When the (110) surface plane of chalcopyrite CuGaSe₂ (5.9 Å film) is calculated with rSCAN, the electron affinity is 4.78 eV. Measurements on CuGaSe2 (I-42d) find an electron affinity of 4 eV.

We ran PBEsol on an atomically thin sheet of Mo2 S2 Se1 Te1 (remark: doubtful) and found that its electron affinity is 3.72 eV.

When the (110) surface plane of Bi1 Se4 Tl5 in C2/m (8.3 Å film) is calculated with TASK, the electron affinity is 2.04 eV.

We ran HISS+SOC on the (110) surface of NaSrAs in F-43m (15.1 Å film) and found that its electron affinity is 2.38 eV.

We ran SCAN+rVV10 on the (010) surface of Ag2TlAsS4 in I222 (16.9 Å film) (remark: doubtful: the cells may differ in a second way, such as a distortion that only some of them made, so their differences needn't come from the stated change) and found that its electron affinity is 4.34 eV.

We ran LDA on the (010) surface plane of Pb4 Se4 Sn1 Te1 in Cm (8.7 Å film) and found that its electron affinity is 3.76 eV.

When the (100) surface plane of Cl2 Cs1 Cu2 I1 in P2₁/m (21.2 Å film) is calculated with PBEsol, the electron affinity is 2.39 eV.

When the (110) surface plane of Ge1 O4 V1 in I4₁md (4.4 Å film) is calculated with LDA+U, the electron affinity is 5.64 eV.

When the (110) surface of In2AsSb in Pmc21 (11.6 Å film) is calculated with TM, the electron affinity is 4.02 eV.

We ran PBEsol on the (010) surface of Rb2H2Te in C2/c (8.9 Å film) and found that its electron affinity is 1.43 eV.

We ran rev-vdW-DF2 on the (010) surface plane of ordered Cd₀.₅Hg₀.₅Se in Cm (8.7 Å film) and found that its electron affinity is 4.57 eV.

We ran HSE12 on the (001) surface plane of B1 Bi1 S4 Sr1 in C2/m (14.6 Å film) and found that its electron affinity is 3.62 eV.